At the HSE06 level, Co substituting for Pd in RhPdGa (I4mm) (1 in 9) shows a substitution energy of 0.28 eV.
At the r2SCAN+SOC level, a substitutional Ca impurity at the Mo site (Ca_Mo) in WC-type MoC (on 1 of 18 sublattice sites) shows a substitution energy of 5.12 eV.